Calculated properties

r2SCAN+rVV10 gives the band of the Si-O stretch of OH bonded to Hf and Si (one mode per cell) at the reacting site after the step O-Hf(NEtMe)(OH)2* + H2O → O-Hf(OH)3* + HNEtMe (earlier: Hf(NEtMe)4 binds at O-H and loses NEtMe as HNEtMe, then H2O replaces the grafted group's NEtMe with OH, releasing HNEtMe (twice)) on α-cristobalite SiO<sub>2</sub>(101) with a single-silanol density of 4.9 nm⁻² (cell area 1.6 nm²) (remark: such values missed their lab check in r2SCAN+rVV10; the product may have lower forms) a band position (harmonic approximation) of 852 1/cm and a harmonic wavenumber after deuteration (H → D) of 859 1/cm.
r2SCAN+rVV10 predicts that the band of the antisymmetric C-H stretch of CH3 bonded to C (4 modes per cell) at the reacting site after the step ZnEt2 → ZnEt* + Et* on bare Ru(0001) surface (cell area 1.0 nm²) (remark: such values missed their lab check in r2SCAN+rVV10; the product may have lower forms) has an intensity-weighted mean harmonic frequency of 3045 1/cm, an anharmonic vibrational frequency in the Morse approximation of 2912 1/cm and a harmonic wavenumber after deuteration (H → D) of 2253 1/cm.
PBEsol at r2SCAN's lattice predicts that a V<sub>As</sub>-C<sub>As</sub> pair in zinc blende aluminum arsenide in F-43m, cubic (charge +2, Cs symmetry, local vibrational mode: the 2nd highest of 8) (remark: the structure may be metastable in r2SCAN) has a harmonic vibrational frequency (64-site supercell, single k-point) of 623 1/cm.
r2SCAN+rVV10 gives the band of the bend of OH bonded to Ga and In (mixed with the bend of OH bonded to two Zn; the 3rd highest in wavenumber of 4 such; one mode per cell) at the reacting site after the step O-H* + WF6 → O-WF5* + HF on amorphous InGaZnO4 with 6.9 OH per nm² (1.2 nm² cell) (remark: such values missed their lab check in r2SCAN+rVV10; one small patch, and a learned potential made the glass; the product may have lower forms) a band position (harmonic approximation) of 842 1/cm and a harmonic wavenumber after deuteration (H → D) of 602 1/cm.
r²SCAN predicts that a H<sub>i</sub>-F<sub>O</sub> pair in α-tin monoxide (charge 0, C2 but nearly C2v symmetry, local vibrational mode: the highest of 3) has a harmonic wavenumber ν̃ of 1423 1/cm and a harmonic vibrational frequency of the deuterated defect (H → D) of 1011 1/cm.
r²SCAN predicts that a Si<sub>La</sub>-Hf<sub>La</sub> pair in hexagonal lanthanum oxide in P-3m1, trigonal (charge +2, at a 4-fold site of O, C1 but nearly Cs symmetry, local vibrational mode: the 3rd highest of 4 found about its light atoms, mainly a stretch of O-Si) (remark: its lab check passed, but had no case like this) has a harmonic wavenumber ν̃ of 817 1/cm, an ω<sub>harm</sub> (defect ²⁸Si → ³⁰Si) of 813 1/cm and a harmonic wavenumber after ¹⁶O → ¹⁸O isotopic substitution of one oxygen atom 1.68 Å from the defect's silicon of 787 1/cm.
HSE06 at r2SCAN's lattice gives a Ti<sub>In</sub>-C<sub>O</sub> pair in c-indium oxide (charge +2, C1 symmetry, local vibrational mode: the 2nd highest of 2, mainly a stretch of Ti-C) (remark: its lab check passed, but had no case like this) a harmonic wavenumber ν̃ of 704 1/cm.
GGA-PBEsol gives the band of the bend of OH bonded to two Hf (mixed with the antisymmetric Hf-O stretch of O bonded to two Hf; the 4th highest in wavenumber of 6 such; 5 modes per cell) at the reacting site before the step O-H* + O-HfCl3* → (O)2HfCl2* + HCl (earlier: HfCl4 binds at O-H and loses Cl as HCl) on amorphous HfO<sub>2</sub> with 6.7 OH/nm² (cell area 1.2 nm²) (remark: such values missed their lab check in r2SCAN+rVV10; one small patch, and a learned potential made the glass) an intensity-weighted mean harmonic frequency of 787 1/cm.
r2SCAN+rVV10 gives the band of the symmetric C-H stretch of CH2 bonded to C and Ir (one mode per cell) at the reacting site after the step Ru(EtCp)2 → C14H17Ru* + H* (Ru(EtCp)2 dissociates at a C-H bond of an ethyl's CH3) on bare Ir(111) surface (cell area 1.0 nm²) (remark: such values missed their lab check in r2SCAN+rVV10; the product may have lower forms) a band position (harmonic approximation) of 2975 1/cm, an anharmonic vibrational frequency in the Morse approximation of 2835 1/cm and a harmonic wavenumber after deuteration (H → D) of 2162 1/cm.
GGA-PBEsol predicts that the band of the S-H stretch of SH bonded to three Mo (one mode per cell) at the reacting site after the step H2S → SH* + H* (H2S dissociates at a bond to H) on Mo(110) covered by half a monolayer of O in 3-fold hollow sites with (2×1) periodicity (cell area 1.1 nm²) (remark: such values missed their lab check in r2SCAN+rVV10; the product may have lower forms) has a band position (harmonic approximation) of 2379 1/cm.
RPBE at r2SCAN's lattice gives N on P's site next to O on P's site in zinc-blende InP in F-43m (charge -1, C1 but nearly Cs symmetry, local vibrational mode: the 2nd highest of 5) a harmonic vibrational frequency (64-site supercell, single k-point) of 457 1/cm.
r²SCAN gives an In<sub>Ga</sub>-B<sub>Ga</sub> pair in wurtzite gallium nitride in P6<sub>3</sub>mc, hexagonal (charge +1, C1 symmetry, local vibrational mode: the 5th highest of 9, mostly of atoms other than the defect's B, in a phonon gap) (remark: its lab check passed, but had no case like this) a harmonic wavenumber ν̃ of 490 1/cm.
rev-vdW-DF2 gives the band of the C-C stretch of CH3 bonded to C (mixed with the rock of CH3 bonded to C; the higher in wavenumber of 2 such; 3 modes per cell) at the reacting site after the step Si-H* + Hf(NEtMe)4 → Si-Hf(NEtMe)3* + HNEtMe on hydrogen-terminated Si<sub>0.5</sub>Ge<sub>0.5</sub>(100) (2×1 reconstruction, one hydrogen atom at each end of every dimer) (cell area 1.2 nm²) (remark: one random arrangement of the alloy; the product may have lower forms) an intensity-weighted mean harmonic frequency of 1043 1/cm.
r2SCAN+rVV10 predicts that a gain peak (mostly the C-H stretch of CH3 bonded to N; the lower in wavenumber of 2 such) in the infrared difference spectrum (after less before, reacting groups only, field normal to the surface, 20 cm-1 line width) of the step SiMe2(NMe2)2 → SiMe2(NMe2)* + NMe2* on pristine α-Al<sub>2</sub>O<sub>3</sub>(0001) (cell area 1.4 nm²) (remark: such values missed their lab check in r2SCAN+rVV10; other bonds also changed, which the equation doesn't show; the product may have lower forms) has a band position (harmonic approximation) of 2899 1/cm.
r2SCAN+rVV10 gives the band of the bend of SiH bonded to two Ge and Si (the higher in wavenumber of 2 such; one mode per cell) at the reacting site after the step SiH2* → SiH* + H* (bridging neighbouring atoms of two dimers in one row (Ge and Ge)) on otherwise uncovered (001) face of silicon in its 2×1 reconstruction (cell area 2.4 nm²) (remark: the product may have lower forms) a band position (harmonic approximation) of 619 1/cm and a harmonic wavenumber after deuteration (H → D) of 460 1/cm.
r2SCAN+rVV10 predicts that the band of the bend of OH bonded to two Zr (the higher in wavenumber of 2 such; 3 modes per cell) at the reacting site after the step O-H* + SiMe3(NMe2) → O-SiMe3* + HNMe2 on hydroxylated (001) face of monoclinic-phase ZrO<sub>2</sub> with bridge-bonded OH at an areal density of 7.5 nm⁻² (cell area 1.1 nm²) (remark: such values missed their lab check in r2SCAN+rVV10; the product may have lower forms) has an intensity-weighted mean harmonic frequency of 1087 1/cm and a harmonic wavenumber after deuteration (H → D) of 787 1/cm.